First-principles data

rhombohedral Ga2In3As5 (space group R3m, #160) by r2SCAN meta-GGA => wavenumber of the lowest-lying optical phonon at the Brillouin zone centre (negative if imaginary) 34.87 1/cm, κl,avg (300 K) 15.84 W/m·K, lattice contribution to the thermal conductivity normal to the c axis at room temperature 17.07 W/m·K, isotropic average of the lattice thermal conductivity tensor at room temperature in the absence of isotopic disorder 15.93 W/m·K
CaMg2Ga2 (space group I4/mmm) by HSE12s => wavenumber of the lowest-lying optical phonon at the Brillouin zone centre (negative if imaginary) 102.8 1/cm
Ti10CdIn (space group C2/m), -2% uniaxial strain along [100] by PET-OMAD-S (machine-learned potential) (remark: doubtful: it relaxed to a cell whose proportions differ from the given one's by over 8%) => wavenumber of the lowest-lying optical phonon at the Brillouin zone centre (negative if imaginary) 83.10 1/cm
Ti2V3Ni (space group R-3m) by r2SCAN meta-GGA => wavenumber of the lowest-lying optical phonon at the Brillouin zone centre (negative if imaginary) 155.3 1/cm
monoclinic Pb2Be2P3Sb (space group C2, #5) by DFT (PBEsol) => wavenumber of the lowest-lying optical phonon at the Brillouin zone centre (negative if imaginary) 57.23 1/cm
orthorhombic CsPSSe2 (space group Immm, #71), -0.8% axial strain in the [100] direction by PET-OMAD-S (machine-learned potential) => wavenumber of the lowest-lying optical phonon at the Brillouin zone centre (negative if imaginary) 14.48 1/cm
CsRbK2ZnP2 (space group R3m) by PET-OMat-S (machine-learned potential) => wavenumber of the lowest-lying optical phonon at the Brillouin zone centre (negative if imaginary) 36.94 1/cm
rhombohedral IrLiSSe (space group R3m, #160) by DFT (PBEsol) => wavenumber of the lowest-lying optical phonon at the Brillouin zone centre (negative if imaginary) -126.4 1/cm
Rh7Ga (space group Fm-3m), +2.4% uniaxial strain along [001] by PET-MAD-S 1.6 (machine-learned potential) => wavenumber of the lowest-lying optical phonon at the Brillouin zone centre (negative if imaginary) 78.89 1/cm
Ca2RhPt3 (space group R-3m) by optB88-vdW => wavenumber of the lowest-lying optical phonon at the Brillouin zone centre (negative if imaginary) 61.45 1/cm
tetragonal W2LaSi2C (space group P4/mmm, #123) by DFT (PBEsol) => wavenumber of the lowest-lying optical phonon at the Brillouin zone centre (negative if imaginary) 118.0 1/cm, phonon-limited in-plane resistivity ρab at room temperature 28.85 μΩ cm, e-ph resistivity at room temperature (I ∥ c) 35.94 μΩ cm, electron-phonon mass enhancement parameter λ 0.459, electron mean free path (EMFP) at room temperature 5.396 nm
tetragonal VLiNaKSe4 (space group I-4, #82) by r²SCAN+D3(BJ) => wavenumber of the lowest-lying optical phonon at the Brillouin zone centre (negative if imaginary) 50.02 1/cm